With HSE06 hybrid DFT, we obtain for a (110) slab of WIr$_{5}$Al$_{4}$ (P4/mmm) (t$_{film}$ = 8.2 Å) an E$_{vac}$ − E$_{F}$ of 5.1 eV.
Calculations on a (100) slab of BaFeRhAs$_{2}$ (I-4m2) (t$_{film}$ = 4.0 Å) with PBEsol+SOC yield an E$_{vac}$ − E$_{F}$ of 4.4 eV.
With r2SCAN meta-GGA, we obtain for a (001) slab of CaRuO$_{3}$ (Pnma) (t$_{film}$ = 7.9 Å) an E$_{vac}$ − E$_{F}$ of 4.2 eV.
Calculations on a sheet of HfMoSn$_{2}$Se$_{8}$ (C2/m) (number of layers: 1) with DFT (PBEsol) (remark: not the ground state; doubtful) yield an E$_{vac}$ − E$_{F}$ of 5.8 eV.
Calculations on a (11-20) slab of Sc$_{2}$BiS (R-3m) (t$_{film}$ = 7.6 Å) with HLE17 yield an E$_{vac}$ − E$_{F}$ of 4.4 eV.
With HSE06 hybrid DFT, we obtain for a (100) slab of USbSe (P4/nmm) (t$_{film}$ = 6.1 Å) an E$_{vac}$ − E$_{F}$ of 4.3 eV.
Calculations on a (11-20) slab of Ti$_{2}$V$_{2}$C$_{3}$N (R-3m) (t$_{film}$ = 4.4 Å) with r2SCAN meta-GGA yield an E$_{vac}$ − E$_{F}$ of 4.0 eV.
With HSE06 hybrid DFT, we obtain for a (110) film of TiIrO4 (about 9 Å thick ({100} on the underlying tetragonal axes), with Se for the outermost O) an E$_{vac}$ − E$_{F}$ of 5.5 eV.
Calculations on a (100) slab of Sc$_{5}$BiSe$_{4}$ (Immm) (t$_{film}$ = 7.8 Å) with r2SCAN+SOC yield an E$_{vac}$ − E$_{F}$ of 3.4 eV.
Calculations on a (311) slab of fcc Ag (t$_{film}$ = 4.9 Å) with TM yield an E$_{vac}$ − E$_{F}$ of 4.2 eV. When Ag (Fm-3m) is measured, the work function is 4.3 eV (bulk).
Calculations on a (010) slab of Zr$_{2}$FeSi$_{2}$ (C2/m) (t$_{film}$ = 5.8 Å) with r2SCAN meta-GGA yield an E$_{vac}$ − E$_{F}$ of 4.1 eV.
With DFT (PBEsol), we obtain for a (010) slab of PtSn$_{2}$ (P2$_{1}$/c) (t$_{film}$ = 13.1 Å) an E$_{vac}$ − E$_{F}$ of 4.3 eV.